crystal  system  theory  remark  shortest bond from adsorbate H to surface Co [Å]  shortest bond from adsorbate H to surface Si [Å]
atomic H adsorbed on Si-terminated CoSi2(111) precovered with 2.7 (Cp) per nm²  A = 1.49 nm²  rev-vdW-DF2  the search may have missed a lower arrangement of the layer  1.59  1.77